Computed values

1. Hf2MoAg (Fm-3m): r²SCAN (remark: without LO-TO splitting) top zone-centre optical mode 175 cm⁻¹
2. tetragonal Ti$_4$Ni$_4$In$_2$BiSb (I$\bar{4}$, No. 82): WC ΔE$_f$ -0.37 eV per atom
3. orthorhombic Ba$_2$Ir$_2$AgRhB$_4$ (C222, No. 21): r2SCAN+rVV10 cell volume per atom 17.6 A^3/atom
4. orthorhombic InGa$_3$As$_2$Bi$_2$ (Amm2, No. 38): PET-MAD-S 1.6 (machine-learned potential) cell volume per atom 28.8 A^3/atom